Task: estimate the r2SCAN+rVV10 result for 4H-SiC(0001), with one H on each top Si atom, after adsorbing 6.1 H per nm² (0.98 nm^2 surface supercell) (remark: a rebuilt layer, which a real surface needn't reach; on the hexagonally stacked one of this polytype's two terraces).
Answer: avg. Bader partial charge prior to modification, surface C binding 1 added H -2.89 e, post-modification mean Bader charge of surface C bound to 1 added H -2.20 e, mean C–Si back-bond length before modification, for back bonds that stay intact, surface C bonded to 1 of the added H 1.883 Å and mean bond distance from surface C carrying 1 added H to its back-bonded Si neighbors, intact bonds, after modification 1.869 Å

Task: estimate the r2SCAN+rVV10//rev-vdW-DF2 result for the dissociation of adsorbed HI into H and I adatoms on Si-terminated IrSi(011) (lattice constants b < a < c) (remark: the same calculation in rev-vdW-DF2 missed its lab check; the saddle is mainly another motion than the bond's breaking).
Answer: activation barrier relative to the adsorbed reactant 0.09 eV and transition-state energy referenced to the vapor-phase reactant -0.38 eV

Q: What does r2SCAN (VASP) give for antimony replacing aluminum at the intrinsic stacking fault on the (111) plane in aluminum (Fm$\bar{3}$m, No. 225)?
A: The defect relaxation volume away from the fault, in the bulk-like region is 12.1 Å³.

Q: What does LAK on r2SCAN geometries give for an O atom (neighbours Ga at 1.92 Å (which has 3 O), Zn at 1.97 Å (4 O), Zn at 2.04 Å (4 O), Zn at 2.08 Å (4 O); 3.25 Å from the defect) at an O vacancy holding one H (charge 0; as H on metal; the missing O was bonded to 2 Ga and 2 Zn; nearest metals Ga at 1.8 Å, Ga at 1.8 Å, Zn at 2.3 Å, Zn at 2.3 Å and Zn at 3.5 Å) in amorphous Ga-Zn mixed oxide with a molar Ga-to-Zn ratio of 1:1 (remark: a learned potential made the glass; this form is never the stable one in HSE06)?
A: The atomic s spin population ρ$_{s}$ in the PAW sphere is 0.011 electrons and the atomic p spin population (PAW sphere) is 0.072 electrons.

Task: estimate the r²SCAN result for Mo diffusing interstitially in zirconium nitride (Fm$\bar{3}$m, No. 225).
Answer: Bader charge on Mo in the most stable configuration 0.37 e, magnetic moment of Mo in the lowest-energy state 0.0 Bohr magnetons, defect relaxation volume in the ground state 24.9 Å³, d$_{min}$(Mo-N) in the lowest-energy configuration 2.04 Å and d$_{min}$(Mo-Zr) in the lowest-energy configuration 2.22 Å

Task: estimate the r2SCAN on r2SCAN+rVV10 geometries result for the adsorbed product of the step La-O-H* + HfCl4 → La-O-HfCl3* + HCl (earlier: LaCp3 binds at O-H and loses Cp as CpH, then H2O replaces the grafted group's Cp with OH, releasing CpH (twice)) on α-cristobalite SiO2(101) with 4.9 single silanols per nm² (coverage 0.61 per nm²) (remark: the product may have lower forms).
Answer: vacuum level with the adsorbate relative to that of the adsorbate-free surface 0.21 eV

Q: What does r²SCAN give for AlN (wurtzite), Zn content 16.7% and Si content 16.7% of cation sites (0 GPa, Al$_{32}$Zn$_{8}$Si$_{8}$N$_{48}$ quasirandom supercell, single configuration) (remark: the same calculation in r2SCAN+rVV10 missed its lab check)?
A: The high-frequency dielectric constant perpendicular to the c axis is 4.45 and the electronic dielectric constant along [0001] is 4.64.

Task: estimate the PBE0-D3(BJ) result for the gas-phase reaction SiMe3(vinyl) → SiMe3 + vinyl (remark: not checked against measurements).
Answer: enthalpy of bond dissociation at 298 K 402.3 kJ/mol and ΔrS(298 K, 1 bar) 176 J/(mol K)

Q: What does scalar-relativistic MP2 give for an isolated neutral Sc–Cr atom pair (lowest state found, referenced to the free atoms) (remark: not checked against measurements)?
A: The V(r = 2 Å) is 1.443 eV.

Q: What does r2SCAN-D4//PBE0-D3(BJ) give for the gas-phase reaction PtI2 → PtI + I (remark: not checked against measurements; spin-orbit coupling is treated only roughly; the program warned about an electronic state)?
A: The enthalpy of bond dissociation at 298 K is 271.3 kJ/mol.

Q: What does optB86b-vdW give for a bilayer of WSSe (Se-W-S from the bottom) on WSSe (S-W-Se from the bottom) in AbA CbC stacking (bottom-up stacking notation, uppercase anions) (remark: not checked against measurements; sensitive to the choice of valence shells)?
A: The relative energy with respect to AbA BaB stacking is 29.08 meV per unit cell and the spacing of the atomic planes bounding the van der Waals gap is 3.377 Å.

Task: estimate the r²SCAN result for wurtzite GaN doped with Zn on 6.25% of cation sites and charge-compensated by vacancies on 2.08% of the N sites (zero pressure, one Ga$_{45}$Zn$_{3}$N$_{47}$ SQS, single-domain state) (remark: not checked against measurements).
Answer: C11 332 GPa, C12 126 GPa, C13 91 GPa, C33 369 GPa and C44 88 GPa

Q: What does HSE06 give for an O vacancy near the interface of SiO$_{2}$ on Si$_{0.75}$Ge$_{0.25}$(001) strained to Si (0.2 Å into the Si$_{0.75}$Ge$_{0.25}$ from interface 2, site bonded to 2 Si) (remark: one site in one model; shallow levels aren't counted)?
A: The lowest-energy charge state over the entire Si$_{0.75}$Ge$_{0.25}$ bandgap is 0.00 e.

Task: estimate the DD-PBE0 result for interstitial oxygen in amorphous In$_{2}$O$_{3}$ (at a site where it rests at charge 0 as a peroxide ion, with O bonded to In at 2.16 Å, In at 2.22 Å, and O bonded to In at 2.11 Å, In at 2.33 Å, In at 2.53 Å, Fermi level at the conduction band minimum, against ½O2) (remark: a learned potential made the glass; not checked against measurements, and a related check on crystals missed; a single hole may be bound too weakly; one site in one model).
Answer: formation energy in charge state -1 0.62 eV

Task: estimate the harmonic transition-state theory on rev-vdW-DF2 result for the reaction SiCl2I2* → SiCl2I* + I* on Si-terminated C54-TiSi2(111) (remark: this method missed its lab check on barriers).
Answer: log10 of the rate constant of the forward reaction in s⁻¹ at 200 °C 10.5, log10 of the rate constant of the forward reaction in s⁻¹ at 300 °C 10.9, log10 of the rate constant of the forward reaction in s⁻¹ at 400 °C 11.1, log10 k$_{b}$ (s⁻¹ per site, unit coverages) at 300 °C 0.2 and reactive sticking coefficient at 300 °C (log10) -1.4

Q: What does GGA-PBEsol give for monoclinic (P21/c) Hf0.5Zr0.5O2 with Y on 12.5% of the cation sites, Ti on 6.25% of the cation sites and compensating vacancies on 3.12% of the O sites (stress-free, one quasi-random Hf13Zr13Y4Ti2O62 cell) (remark: not checked against measurements)?
A: The energy referenced to the polar Pca21 structure is -32.2 meV per formula unit.

Task: estimate the r2SCAN+rVV10 result for Sc-substituted wurtzite GaN (25% cation-site substitution) ((0001) film, in-plane biaxial strain 0%, a single quasi-random Ga$_{36}$Sc$_{12}$N$_{48}$ configuration).
Answer: average AIM (Bader) charge of Ga 1.65 e, average AIM (Bader) charge of Sc 1.89 e and average AIM (Bader) charge of N -1.71 e

Q: What does DD-PBE0 on r2SCAN geometries give for an additional Sr atom in organosilicate glass (SiCOH) with a 25% fraction of CH$_{2}$ bridging groups (q = 0, ensemble mean over amorphous models, lowest-energy site in each) (remark: not checked against measurements; the glass is a bond-switching model)?
A: The E$_{sol}$ (ref. free Sr atom) is -1.27 eV.

Q: What does r2SCAN+rVV10 give for MoOF4 adsorbed on a full inhibitor layer of (dimethylamino)trimethylsilane (bound by SiMe3(NMe2) → SiC5H14N* + ½ H2; 2.0 per nm²), less one molecule per cell, on bare W(110) (1.48 nm² cell) (remark: not checked against measurements)?
A: The ΔE$_{ads}$ for the molecularly adsorbed state (negative = stable) is -4.70 eV.

Task: estimate the scalar-relativistic r2SCAN result for an isolated neutral N–Ga atom pair (lowest-energy spin-unrestricted solution found).
Answer: expectation value of the S² operator with the atoms 0.4 Å apart 0.00, expectation value of the S² operator with the atoms 0.45 Å apart 0.00, expectation value of the S² operator with the atoms 0.5 Å apart 0.00, expectation value of the S² operator with the atoms 0.6 Å apart 0.00, expectation value of the S² operator with the atoms 0.7 Å apart 0.00 and expectation value of the S² operator with the atoms 0.8 Å apart 0.00

Task: estimate the ωB97M(2)//PBE0-D3(BJ) result for the gas-phase reaction Ge(NEt2)4 → Ge(NEt2)3 + NEt2 (remark: not checked against measurements).
Answer: enthalpy of bond dissociation at 298 K 313.9 kJ/mol

Task: estimate the RPBE//r2SCAN+rVV10 result for the removal of one surface atom as ZnCl2(g) on hydroxylated wurtzite ZnO(0001) carrying 5.6 μ-OH per nm², after 7.4 HCl per nm² were adsorbed (1.08 nm^2 surface supercell) (remark: not checked against measurements; a rebuilt layer, which a real surface needn't reach; an upper bound; the polar slab has an unscreened field).
Answer: energy of removal at the most favourable site found, using surface ligands where any are needed 0.98 eV

Task: estimate the collision theory for hard spheres 5 Å across result for the ligand-exchange pathway from TaI$_{5}$ + Zn(C$_{2}$H$_{5}$)$_{2}$ to Ta(C$_{2}$H$_{5}$)I$_{4}$ + Zn(C$_{2}$H$_{5}$)I in the gas phase (remark: not checked against measurements; no saddle was found, and the real rate may be far lower).
Answer: upper limit to log₁₀ k at 100 °C (high-pressure limit, k in cm³ molecule⁻¹ s⁻¹) -9.7, upper limit to log₁₀ k at 200 °C (high-pressure limit, k in cm³ molecule⁻¹ s⁻¹) -9.6, upper limit to log₁₀ k at 300 °C (high-pressure limit, k in cm³ molecule⁻¹ s⁻¹) -9.6 and upper limit to log₁₀ k at 400 °C (high-pressure limit, k in cm³ molecule⁻¹ s⁻¹) -9.5

Task: estimate the scalar-relativistic CCSD(T) result for an isolated neutral Cl–W atom pair (lowest state found, referenced to the free atoms) (remark: not checked against measurements; lacks spin-orbit coupling, which matters here).
Answer: V(r = 1 Å) 131.6 eV, V(r = 1.1 Å) 84.22 eV, V(r = 1.2 Å) 53.44 eV, V(r = 1.3 Å) 33.41 eV, V(r = 1.4 Å) 20.35 eV and V(r = 1.5 Å) 11.55 eV